Calculated properties

- La2Ir3RhSi4 [C222], As_Si center (next to 4 Ir and 1 Si), 1 in 12: HSE06 ΔE_sub 0.65 eV
- Sr2NbO4 [I4/mmm], In_Nb center, 1 in 5: BEEF-vdW (remark: doubtful: it includes the strain energy of another functional's geometry) ΔE_sub 2.09 eV
- HfSe3 [P2_1/m], Au_Hf center, 1 in 8: r2SCAN+rVV10 ΔE_sub 5.96 eV
- Ta2Nb2TiC5 [R3m], Hf substituting for Nb (site 2 of 2), 1 in 8: LDA (remark: doubtful: it includes the strain energy of another functional's geometry) ΔE_sub -0.66 eV
- TiMoSi [P31m], Hf_Ti center, 1 in 9: r2SCAN+SOC ΔE_sub -0.04 eV
- Pb3SnSe2Te2 [R3m], I_Te center (next to 6 Pb), 1 in 8: MS1 (remark: doubtful: it includes the strain energy of another functional's geometry) ΔE_sub 0.32 eV
- ZnWO4 [P2/c], Zr_W center, 1 in 8: r2SCAN+D3(BJ)-ATM (remark: doubtful: it includes the strain energy of another functional's geometry) ΔE_sub 1.52 eV
- Cs3PoSe [P-6], S substituting for Po (site 2 of 2), 1 in 6: r2SCAN ΔE_sub 0.00 eV